With PBEsol, we obtain for AuPd$_{2}$Sn (space group P3m1, trigonal) (at the lattice parameters of AuAg$_{2}$Sn) a ρ$_{0λ}$ within the basal plane of 10.05 10⁻¹⁶ Ω m² and a ρλ along the c-axis of 16.24 10⁻¹⁶ Ω m².
Calculations on Ta2Ag (space group I4/mmm) with r2SCAN yield a ρ$_{0λ}$ within the basal plane of 8.160 10⁻¹⁶ Ω m² and a ρλ along the c-axis of 15.76 10⁻¹⁶ Ω m².